First-principles data

Q: What does MACE-MPA-0 (machine-learned potential) give for trigonal Ti2Co2NiSi4 (titanium cobalt nickel silicide) (space group P3m1) (biaxial ε∥ = +0.75%, (11-20) plane)?
A: The E(ε) − E(0) is 1.029 meV atom⁻¹ and the average in-plane normal stress (+ tensile, − compressive) is 1.556 GPa.

Q: What does SevenNet-l3i5+D3(BJ) (machine-learned potential) give for a nanosheet of ordered W0.5Mo0.5SSe (in-plane strain: +1.5%, biaxial)?
A: The E(ε) − E(0) is 5.804 meV atom⁻¹ and the average in-plane stress (tensile positive) is 2.015 N/m.

Task: estimate the PBEsol result for orthorhombic lanthanum gallate (space group Imma) (biaxial ε∥ = -1.6%, (010) plane).
Answer: E(ε) − E(0) 6.458 meV atom⁻¹ and average in-plane normal stress (+ tensile, − compressive) -5.288 GPa

Q: What does MACE-MPA-0 (machine-learned potential) give for orthorhombic intermetallic PdPb4 (space group Ccce) (uniaxially strained by -1% along [010])?
A: The E(ε) − E(0) is 0.303 meV atom⁻¹ and the σ (uniaxial, tension positive) is -0.340 GPa.

Q: What does MACE-MPA-0 (machine-learned potential) give for trigonal ordered In0.25Ga0.75N (space group P3m1) (uniaxially strained by -2.4% along [0001])?
A: The E(ε) − E(0) is 6.585 meV atom⁻¹ and the σ (uniaxial, tension positive) is -6.826 GPa.

Task: estimate the GFN1-xTB (tight binding) result for hexagonal titanium nitride (space group P63/mmc) (uniaxially strained by -1% along [11-20]).
Answer: E(ε) − E(0) 1.002 meV atom⁻¹ and σ (uniaxial, tension positive) -3.549 GPa

Q: What does PBEsol give for orthorhombic ordered Mg0.75Zn0.25O (space group Pmmm) (-3% axial strain along [100] at fixed cross-section)?
A: The E(ε) − E(0) is 9.562 meV atom⁻¹ and the σ (uniaxial, tension positive) is -10.82 GPa.

Q: What does PBE give for rhombohedral ScInO3 (scandium indium oxide) (space group R32) (biaxial ε∥ = -1.5%, (0001) plane)?
A: The E(ε) − E(0) is 5.790 meV atom⁻¹ and the average in-plane normal stress (+ tensile, − compressive) is -4.841 GPa.

Task: estimate the PBEsol result for monoclinic ordered Sn0.5Ge2Si0.5N4 (space group Pm) (-2.4% axial strain along [100] at fixed cross-section) (remark: doubtful).
Answer: E(ε) − E(0) 5.120 meV atom⁻¹

Q: What does WC give for α-calcium fluoride (+2% (001) biaxial strain, out-of-plane dimension fixed)?
A: The E(ε) − E(0) is 6.900 meV atom⁻¹ and the average in-plane normal stress (+ tensile, − compressive) is 3.863 GPa.

Task: estimate the PET-OMat-S (machine-learned potential) result for rhombohedral Cd2AsI (space group R-3m) (+2% (10-10) biaxial strain, out-of-plane dimension fixed).
Answer: E(ε) − E(0) 5.583 meV atom⁻¹ and average in-plane normal stress (+ tensile, − compressive) 1.496 GPa

Task: estimate the PBE result for orthorhombic LiScSTe (space group Pmm2) (-3% (001) biaxial strain, out-of-plane dimension fixed).
Answer: E(ε) − E(0) 19.59 meV atom⁻¹ and average in-plane normal stress (+ tensile, − compressive) -4.878 GPa

Task: estimate the r²SCAN result for cubic Si4GeC3 (space group P-43m) (uniaxially strained by +2% along [111]).
Answer: E(ε) − E(0) 5.348 meV atom⁻¹ and σ (uniaxial, tension positive) 6.756 GPa

Task: estimate the PBE result for trigonal Ga5AlP6 (gallium aluminum phosphide) (space group P3m1) (biaxial ε∥ = +0.5%, (0001) plane).
Answer: E(ε) − E(0) 0.609 meV atom⁻¹ and average in-plane normal stress (+ tensile, − compressive) 0.921 GPa

Task: estimate the PET-OMAD-S (machine-learned potential) result for a nanosheet of BiSb5Se9 (+2.4% in-plane uniaxial strain perpendicular to the shortest lattice vector).
Answer: E(ε) − E(0) 2.207 meV atom⁻¹ and uniaxial membrane stress (negative in compression) 1.028 N/m

Task: estimate the r²SCAN+D4 result for tetragonal ordered In0.5Ga0.5N (space group P-4m2) (+1% (001) biaxial strain, out-of-plane dimension fixed).
Answer: E(ε) − E(0) 2.927 meV atom⁻¹ and average in-plane normal stress (+ tensile, − compressive) 3.465 GPa

Task: estimate the rigid-ion Morse (force field) result for BaSrO2 (space group R-3m) (-1.2% biaxial strain in the (11-20) plane).
Answer: E(ε) − E(0) 2.009 meV atom⁻¹ and average in-plane normal stress (+ tensile, − compressive) -1.465 GPa

Task: estimate the r²SCAN result for trigonal cesium hexafluorotitanate (space group P-3m1) (uniaxially strained by -1.2% along [1-100]).
Answer: E(ε) − E(0) 0.409 meV atom⁻¹ and σ (uniaxial, tension positive) -0.429 GPa

Task: estimate the PET-MAD-S 1.6 (machine-learned potential) result for orthorhombic intermetallic Ru7Pt3 (space group Amm2) (+2.4% axial strain along [001] at fixed cross-section).
Answer: E(ε) − E(0) 10.58 meV atom⁻¹ and σ (uniaxial, tension positive) 9.912 GPa

Q: What does MACE-MPA-0 (machine-learned potential) give for monoclinic intermetallic FeCoPt (space group C2/m) (biaxial ε∥ = +2%, (100) plane)?
A: The E(ε) − E(0) is 10.65 meV atom⁻¹ and the average in-plane normal stress (+ tensile, − compressive) is 6.297 GPa.

Task: estimate the CHGNet 0.3.0 (machine-learned potential) result for orthorhombic intermetallic Mn3Co3Sn2 (space group Amm2) (-3% (001) biaxial strain, out-of-plane dimension fixed).
Answer: E(ε) − E(0) 15.60 meV atom⁻¹ and average in-plane normal stress (+ tensile, − compressive) -5.963 GPa

Task: estimate the PBE+D3(BJ) result for orthorhombic GeSbSe (space group Pnna) (biaxial ε∥ = -0.75%, (001) plane).
Answer: E(ε) − E(0) 0.695 meV atom⁻¹ and average in-plane normal stress (+ tensile, − compressive) -0.501 GPa

Q: What does PET-OMat-S (machine-learned potential) give for trigonal ordered In0.75Ga0.125Al0.125N (space group P3m1) (uniaxially strained by -3% along [0001])?
A: The E(ε) − E(0) is 8.321 meV atom⁻¹ and the σ (uniaxial, tension positive) is -5.845 GPa.

Task: estimate the SevenNet-l3i5 (machine-learned potential) result for Co2Pt3Si10 (space group I4/mmm) (+2.4% biaxial strain in the (001) plane, other dimensions held).
Answer: E(ε) − E(0) 15.71 meV atom⁻¹ and average in-plane normal stress (+ tensile, − compressive) 6.648 GPa